Calculated properties

zinc-blende ZnS, ε_biax = -2% in the (110) plane
functional: GW (G₀W₀@HSE06)
calculated smallest direct gap: 3.899 eV
experiment: unstrained ZnS (sphalerite, F-43m): band gap = 3.7 eV (0 K)